Simulation summary

Calculations on a neutral V-on-Hf antisite in Hf2TiVO8 (P2/m) (24-atom cell) with DFT-HSE06 yield a calculated highest occupied to lowest unoccupied eigenvalue gap of 2.613 eV, a net spin magnetisation per cell of 3 Bohr magnetons and a largest atomic spin magnetic moment of 1.034 Bohr magnetons. Calculations on the neutral point defect V$_\text{S}$ (next to 2 Hf and 1 Zr) in ordered Hf$_{0.5}$Zr$_{0.25}$Ti$_{0.25}$S$_2$ (P2/m) (periodic cell with 24 atoms) with vdW-DF2 (remark: doubtful: the moment doesn't fit the electron count, so bands are partly filled on this k-mesh) yield a calculated highest occupied to lowest unoccupied eigenvalue gap of 0.000 eV. With DFT (LDA), we obtain for a neutral Ge vacancy (site 5 of 7) in Ge7Si3 (R3m) (30-atom cell) a calculated highest occupied to lowest unoccupied eigenvalue gap of 0.000 eV. Calculations on Sn substituting for Ga (next to 1 Ga and 3 Se) in InGa3Te2Se2 (P3m1) (1 in 12) with PBE+D3(BJ) yield a calculated highest occupied to lowest unoccupied eigenvalue gap of 0.000 eV. With rev-vdW-DF2, we obtain for the neutral point defect V$_\text{Mo}$ (next to 6 Se) in ordered W$_{0.5}$Mo$_{0.5}$S$_{0.25}$Se$_{1.75}$ (Pm) (periodic cell with 24 atoms) a calculated highest occupied to lowest unoccupied eigenvalue gap of 0.000 eV. Calculations on As substituting for Se (site 4 of 5) in HfSSe (P3m1) (6.67% As) with DFT-PBE yield a calculated highest occupied to lowest unoccupied eigenvalue gap of 0.000 eV. With DFT-PBE, we obtain for Zr substituting for Sc (site 2 of 2) in YSc2InN4 (P4mm) (under -0.75% of biaxial strain in the (001) plane, 25% Zr) a calculated highest occupied to lowest unoccupied eigenvalue gap of 0.000 eV. Calculations on Mg$_4$Zn$_2$O$_5$Cl (P3m1) (far configuration) with r2SCAN0 yield a calculated highest occupied to lowest unoccupied eigenvalue gap of 2.959 eV. Calculations on the point defect Sb$_\text{S}$ (next to 5 La) in α-lanthanum disulfide (on 1 of 16 sublattice sites) with DFT-PBEsol (remark: doubtful: the moment doesn't fit the electron count, so bands are partly filled on this k-mesh) yield a calculated highest occupied to lowest unoccupied eigenvalue gap of 0.000 eV. Calculations on Ge$_3$As$_4$ (P$\bar{4}$3m) with DFT (LDA) yield a calculated highest occupied to lowest unoccupied eigenvalue gap of 0.000 eV. With rSCAN, we obtain for the point defect La$_\text{Hf}$ (site 3 of 3) in HfSiC$_2$ (P3m1) (on 1 of 12 sublattice sites) a calculated highest occupied to lowest unoccupied eigenvalue gap of 0.703 eV. With DFT-HSE06, we obtain for the point defect S$_\text{Se}$ (6-fold site) in ordered Sb$_2$Se$_{1.5}$Te$_{1.5}$ (P$\bar{1}$) (on 1 of 9 sublattice sites) (remark: doubtful: the step to a band edge, which was taken from another method's bands, may not hold here) a calculated highest occupied to lowest unoccupied eigenvalue gap of 0.000 eV. With DFT-PBEsol, we obtain for the point defect Cl$_\text{S}$ in ZrSiS (zirconium silicon sulfide) (P4/nmm) (on 1 of 8 sublattice sites) a calculated highest occupied to lowest unoccupied eigenvalue gap of 0.000 eV. With PBE+D3(BJ), we obtain for a vanadium substitutional on titanium in Hf$_2$TiS$_6$ (P$\bar{1}$) (on 1 of 4 sublattice sites) a calculated highest occupied to lowest unoccupied eigenvalue gap of 0.000 eV. With PBE+D3(BJ), we obtain for the neutral point defect V$_\text{In}$ (next to 1 As and 3 P) in ordered InP$_{0.5}$As$_{0.5}$ (R3m) (periodic cell with 28 atoms) (remark: doubtful: the moment doesn't fit the electron count, so bands are partly filled on this k-mesh) a calculated highest occupied to lowest unoccupied eigenvalue gap of 0.000 eV. With DFT-PBEsol, we obtain for the neutral point defect Al$_\text{P}$ in ordered AlP$_{0.25}$As$_{0.75}$ (Pmm2) (biaxial ε$_∥$ = -2.4% on (001), 32 atoms/cell) a calculated highest occupied to lowest unoccupied eigenvalue gap of 0.000 eV.